First-principles data

rev-vdW-DF2 predicts that gaseous Ga(C9H15O2)3 (C9H15O2 has SMILES CCCCC(C(C)=O)=C(C)[O-]) (from the P-1 structure with 2 formula units per primitive unit cell, hypothetical, modelled on the Co analogue's crystal packing) has a μ of 1.89 D and a mean r(Ga–O) of 1.971 Å.
r²SCAN gives Cl bound to the Al vacancy in tetragonal TiAlN2 (space group I41/amd) (neighbours of Cl: 6 N, 3 Ti, 1 Al, one host Ti hopped from its site into a site of Al, vacancy creation counted, HCl as Cl source with H2 as by-product, removed Al to the pure element) (remark: not checked against measurements) a solution energy without ZPE correction of 7.85 eV and a solution energy E_sol including zero-point energy of 7.87 eV.
rev-vdW-DF2 gives In in place of one Co atom 3.8 Å below the Co/Si-terminated CoSi2(110) surface (remark: this method missed its lab check on pure metals) an incorporation energy of In in place of Co (In supplied by gaseous InH3 minus 3/2 H2, removed atom added to the ferromagnetic Co crystal) of 1.75 eV.
r²SCAN gives a pair of oxygen interstitials in cubic Mo (space group Im-3m) (108-site supercell, 3.87 Å apart, sharing 1 host neighbour, one O beside 4 Mo, one O beside 5 Mo) (remark: not checked against measurements; the interaction reaches far, so further shells and periodic images may matter) a binding energy of the complex (positive if association is favoured) of 0.313 eV.
optB88-vdW//rev-vdW-DF2 predicts that MoO2Cl2* → MoO2Cl* + Cl* on I-precovered, Si-terminated Mo3Si(110) (5.9 I/nm²) (cell cross-section 1.35 nm^2) (remark: the same calculation in rev-vdW-DF2 missed its lab check on clean surfaces' barriers; the barrier may be far too high, as the path may not begin at the reactant's lowest pose; the layer rearranges into a higher form than its reference, and a lower one may exist) has an activation barrier relative to the adsorbed reactant of 1.16 eV and a transition-state energy referenced to the vapor-phase reactant of 0.42 eV.
ωB97X-D3(BJ) predicts that the transition state of the gas-phase protolysis Ti(N(CH3)2)4 + (CH3)3CNH2 → Ti((CH3)3CNH)(N(CH3)2)3 + HN(CH3)2 (singlet pathway) has a distance between the Ti and N atoms of the bond being broken of 2.18 Å, a Mayer bond order of the scissile titanium–nitrogen bond of 0.55, a distance between the H and N atoms of the bond being broken of 1.32 Å, a Mayer bond order of the scissile hydrogen–nitrogen bond of 0.41, a Ti···N separation in the nascent bond of 2.21 Å and a Mayer bond index for the forming Ti-N bond of 0.54.
r2SCAN ΔSCF on r2SCAN+rVV10 geometries predicts that a surface O atom (bonded to Hf, and to Al of the adsorbate; 0.1 Å below the adsorbate-free surface's top heavy atom) beside the adsorbed product of the step O-H* + AlMe2(OiPr) → O-AlMe(OiPr)* + CH4 on HfO2 (amorphous, 6.7 surface OH per nm²) (at a coverage of 0.84/nm²) (remark: its lab check passed, but had no case like this; one small patch, and a learned potential made the glass; the product may have lower forms) has an O 1s BE (vs. E_vac of the adsorbate-free surface, one-point calibration to experiment) of 534.23 eV, an O 1s binding energy shift relative to the substrate peak of -0.11 eV, an initial-state term of ΔEB(O 1s) relative to the substrate line of -0.69 eV and a final-state contribution to the O 1s core-level shift relative to the substrate peak of 0.58 eV.
r2SCAN+rVV10 gives the reaction O-H* + TiCl4 → O-TiCl3* + HCl (first ligand exchange) on AlN(10-10) slab whose top Al atoms each carry one OH and whose top N atoms each carry one H (slab area 0.93 nm² per cell) (remark: other bonds change too) a position of the slab's highest filled level on the vacuum scale following the reaction and release of any volatile product of -7.72 eV, a lowest unoccupied orbital energy of the slab on the vacuum scale after the step, once any gaseous product has left of -4.42 eV and a reaction-induced change in the cell's outward surface dipole, with any gaseous byproduct removed, relative to the surface before the step of -0.57 e Å.
LAK on r2SCAN geometries predicts that an O atom (bonded to 4 In; 2.87 Å from the defect) at an O vacancy holding one H (charge +1; as H on metal; the missing O was bonded to 1 In and 2 Zn; nearest metals Zn at 1.8 Å, Zn at 1.9 Å, In at 2.0 Å, In at 3.2 Å and In at 3.7 Å) in amorphous In-Zn oxide (In:Zn = 5:1) (remark: such values missed their lab check; a learned potential made the glass) has a NQCC C_Q for ¹⁷O of 2.08 MHz.
r²SCAN predicts that a pair made of Pt at a substitutional site and Sb at a substitutional site (PtSi–SbSi) in diamond cubic Si (space group Fd-3m) (μ_tot(q = +1) = 0 μB, μ_tot(q = 0) = 1 μB) (remark: such energies were too low in their lab check) has a vertical luminescence energy for conduction-band electron capture, initial defect charge +1 of 0.30 eV, a vertical optical ionization energy, electron to the conduction band, initial charge state 0 of 0.51 eV, a vertical optical emission energy, defect to valence band, charge 0 before capture of 0.27 eV and an E_abs for hole photoemission to the valence band from q = +1 (vertical) of 0.47 eV.
LAK with a full core hole on r2SCAN geometries gives the mean spectrum of 8 random O atoms in amorphous InGaZnO4 (cooled at 270 K/ps) (defect-free, quenched sample 5, 1 eV broadening, energy scale calibrated to ZnO's measured peak) (remark: not checked against measurements; a learned potential made the glass) an oxygen K-edge photoabsorption cross section at peak 1 of 2 of 0.98 Mb and an O K-edge absorption cross section at the 2nd of 2 peaks of 0.63 Mb.
vdW-DF2 predicts that CF4 adsorbed on bare Ti(0001) (coverage 0.84 per nm², intact) (remark: the same calculation in r2SCAN+rVV10 missed its lab check; the program warned about an electronic state) has a binding energy to the surface (negative if bound) of -0.13 eV.
r²SCAN predicts that P at the Rh(111)/Ti(0001) coincidence interface (interfacial solute density of one atom per 1.00 nm², 16:13 surface cells in coincidence at 13.9°, titanium layer strained by 1.6% and 1.6%) (remark: not checked against measurements; an idealized interface, with no sites tried inside the Ti; the conductor would break within itself first) has a solute segregation energy to the free Rh fracture surface relative to a substitutional site in bulk Rh (negative if bound) of -1.88 eV.
PBEsol on r2SCAN geometries gives Rh diffusion by exchange with a vacancy in hexagonal NbN (space group P-6m2) (substituting for N, as a complex with a vacant N site) (remark: not checked against measurements; an upper bound; activation energies built on it missed their lab check) an in-plane migration barrier, (001) plane of 3.14 eV, an upper-bound activation energy for migration in three dimensions of 4.26 eV and an E_saddle,max (solute hops) − E_min (solute–vacancy pair) of 0.70 eV.
transition-state theory on RPBE//r2SCAN+rVV10 predicts that the etch step (*N)2(*NH)SiF + HF(g) + NH3(g) → (*N)2SiF2···*NH2 + NH3(g) (HF adding across the Si-N back bond (to *NH), with NH3 as the proton's relay) on β-Si3N4(0001) surface with 6.0 NH2 and 6.0 NH groups per nm² (1.50 nm^2 surface supercell) (remark: r2SCAN+rVV10 missed its lab check on barriers; this method's largest rise lies between other states) has a log10 of the rate coefficient in s⁻¹ for crossing the activation barrier from the adsorbed state, 25 °C of -16.2, a log10 of the rate coefficient in s⁻¹ for crossing the activation barrier from the adsorbed state, 250 °C of -4.2 and a log10 of the rate coefficient in s⁻¹ for crossing the activation barrier from the adsorbed state, 600 °C of 2.1.
r2SCAN+rVV10 predicts that SiH2(NHtBu)2 adsorbed on GaN(0001), with NH2 on three in four of the top Ga atoms and NH3 on the rest (molecular adsorption, coverage 0.95 nm⁻²) (remark: the slab has an unscreened polarization field) has a shortest H···N hydrogen-bond distance in N-H···N, adsorbate as donor of 2.28 Å.